According to PBE0-D3(BJ)/SMD//B3LYP-D4, the aqueous cleavage of the Si-O bond of Si(OSiH3)(OH)2-OSiH3 (a cluster model of SiO2) by water (4 further explicit waters, in pure water, associative path) (remark: this method missed its lab check; the change with temperature is unreliable) has a log10 of the per-bond transition state theory rate in s⁻¹ at 80 °C in pure H2O of -0.2 and a log10 of the per-bond transition state theory rate in s⁻¹ at 160 °C in pure H2O of 0.0.